Computed values

r²SCAN+U shifted to the HSE06 gap predicts that the strontium cerium indium chloride SrCeInCl<sub>6</sub> (P-31c, No. 163) has a direct absorption onset at α = 1 μm⁻¹ of 5.38 eV, a computed offset of the absorption onset above the band gap of 0.93 eV, a direct absorption onset at α = 10 μm⁻¹ of 6.71 eV, a direct-transition absorption coefficient α(589 nm) of 0.00 per μm and a theoretical maximum power conversion efficiency of a 0.5 μm thick solar cell from direct absorption of 0.0 %.
r²SCAN predicts that Y<sub>2</sub>Ir<sub>2</sub>Ga intermetallic (C2/c, No. 15) has a K<sub>0</sub> of 122 GPa.